At the PBEsol level, B33 HfNi (010) [Cmcm] (19.4 Å slab) shows a density of states within about 0.2 eV of the Fermi level of 0.734 states/eV per atom.

At the PBE+D3(BJ) level, BeAlB (110) [F-43m] (5.2 Å slab) shows a density of states within about 0.2 eV of the Fermi level of 0.255 states/eV per atom.

According to revPBE, face-centered cubic gold (001) (14.6 Å slab) has a density of states within about 0.2 eV of the Fermi level of 0.241 states/eV per atom.

At the LDA level, orthorhombic nickel monogermanide (100) [Pnma] (10.8 Å slab) shows a density of states within about 0.2 eV of the Fermi level of 0.410 states/eV per atom.

According to PBEsol, SnGe [Fmmm] has a density of states within about 0.2 eV of the Fermi level of 0.383 states/eV per atom and a mean Fermi velocity of 9.089 10⁵ m/s.

At the PBE level, Ni3Ga2Sb2 (110) [C2/m] (3.6 Å slab) shows a density of states within about 0.2 eV of the Fermi level of 0.581 states/eV per atom.

According to PBE, PtSeTe [P-3m1] has a density of states within about 0.2 eV of the Fermi level of 0.405 states/eV per atom.

At the WC level, MnP-type platinum monosilicide (010) (7.3 Å slab) shows a density of states within about 0.2 eV of the Fermi level of 0.398 states/eV per atom.

At the PBEsol level, VPdNi (110) [Imm2] (10.8 Å slab) shows a density of states within about 0.2 eV of the Fermi level of 1.020 states/eV per atom.

At the optB88-vdW level, HfTe2 [P-3m1] shows a density of states within about 0.2 eV of the Fermi level of 0.153 states/eV per atom and a mean Fermi velocity of 3.675 10⁵ m/s.

At the LDA level, a sheet of Janus PtSSe (number of layers: 3) (remark: doubtful) shows a density of states within about 0.2 eV of the Fermi level of 0.161 states/eV per atom.

According to PBEsol, PtNiSi [I-4m2] has a density of states within about 0.2 eV of the Fermi level of 0.500 states/eV per atom and a mean Fermi velocity of 5.727 10⁵ m/s.

According to PBE, the (010) surface of IrCoSi2 [Pmc21] (12.4 Å film) (remark: doubtful) has a density of states within about 0.2 eV of the Fermi level of 0.399 states/eV per atom.

According to r2SCAN, the (100) surface of TiRuO4 [P-421m] (4.6 Å film) has a density of states within about 0.2 eV of the Fermi level of 1.029 states/eV per atom.

At the PBEsol level, Heusler LiNi2Sn (110) (10.6 Å slab) shows a density of states within about 0.2 eV of the Fermi level of 0.667 states/eV per atom.

According to r2SCAN, the (100) surface of SnSi2CGe2 [I-4m2] (5.5 Å film) (remark: doubtful) has a density of states within about 0.2 eV of the Fermi level of 0.480 states/eV per atom.

At the r2SCAN level, a (100) film of AlCu (about 9 Å thick, with Ni for the outermost Al) shows a density of states within about 0.2 eV of the Fermi level of 0.485 states/eV per atom.

According to PBEsol, Ti3SeS2 (010) [Cm] (8.2 Å slab) has a density of states within about 0.2 eV of the Fermi level of 0.837 states/eV per atom.

At the r2SCAN level, CoPd (100) [Pmmn] (9.2 Å slab) shows a density of states within about 0.2 eV of the Fermi level of 0.811 states/eV per atom, a spin polarisation near the Fermi level of -68.71 % and a largest spin moment on one atom of 2.233 μB.

At the PBEsol level, orthorhombic tungsten diphosphide (010) (22.4 Å slab) shows a density of states within about 0.2 eV of the Fermi level of 0.299 states/eV per atom.

According to RPBE, a (0001) film of Ir2Ni (film thickness ~13 Å, {111}-oriented with respect to the parent cubic axes, Rh in place of the outermost Ir) has a density of states within about 0.2 eV of the Fermi level of 1.470 states/eV per atom, a spin polarisation near the Fermi level of -21.92 % and a largest spin moment on one atom of 0.656 μB.

According to PBEsol, TiW2 (100) [Fmmm] (4.7 Å slab) has a density of states within about 0.2 eV of the Fermi level of 1.095 states/eV per atom.

At the PBE level, D024 TiNi3 (0001) (18.7 Å slab) (remark: doubtful) shows a density of states within about 0.2 eV of the Fermi level of 0.292 states/eV per atom.

At the PBE level, LaPd2Zn (10-10) [P6_3/mmc] (7.6 Å slab) shows a density of states within about 0.2 eV of the Fermi level of 0.559 states/eV per atom.

At the PBE+D3(BJ) level, a sheet of ZrTiSe4 [P2/m] (2 layers) (remark: doubtful) shows a density of states within about 0.2 eV of the Fermi level of 0.164 states/eV per atom.

According to revPBE, MnCoPdNi [Pmm2] has a density of states within about 0.2 eV of the Fermi level of 0.709 states/eV per atom, a mean Fermi velocity of 3.149 10⁵ m/s, a spin polarisation near the Fermi level of -49.81 % and a largest spin moment on one atom of 3.530 μB.

At the rev-vdW-DF2 level, L10 CuNi (remark: doubtful) shows a density of states within about 0.2 eV of the Fermi level of 1.099 states/eV per atom.

At the PBE level, RuNiSi2 (110) [P4/mmm] (8.2 Å slab) shows a density of states within about 0.2 eV of the Fermi level of 0.572 states/eV per atom.

At the r2SCAN level, the (110) surface of Heusler TiFe2Sn [Fm-3m] (8.4 Å film) (remark: doubtful) shows a density of states within about 0.2 eV of the Fermi level of 0.841 states/eV per atom.

According to PBEsol, BaCu2As2 (101) [I4/mmm] (7.9 Å slab) has a density of states within about 0.2 eV of the Fermi level of 0.463 states/eV per atom.

According to optB88-vdW, ZrPbPBr [Pmn2_1] has a density of states within about 0.2 eV of the Fermi level of 0.423 states/eV per atom.

At the PBE level, CoCuSi4 [R-3m] shows a density of states within about 0.2 eV of the Fermi level of 0.269 states/eV per atom.